First-principles data

Crystal & Space group & Case & Method & V/N [Å³ per atom] \\
\hline
La$_2$AsTe & C2/m & - & DFT-HSE06 & 31.5 \\
NiIr$_7$ & Fm$\bar{3}$m & - & DFT-r2SCAN & 13.9 \\
monoclinic Ba2Cu2STeSe & Cm & - & PET-MAD-S 1.6 (machine-learned potential) & 26.0 \\
NaBe4As3 & P4/mmm & - & DFT-PBEsol & 16.1 \\
Mg4GeSe5 & I4/m & +0.5% biaxial strain in the (001) plane & TPSS & 21.3 \\
Cu6MgAl & Fm-3m & - & mBEEF & 12.3 \\
Ca$_3$Cu$_2$O$_5$ & Immm & - & DFT-r2SCAN & 12.1 \\
ZnLaAg$_2$ & R$\bar{3}$m & - & DFT-r2SCAN & 22.6 \\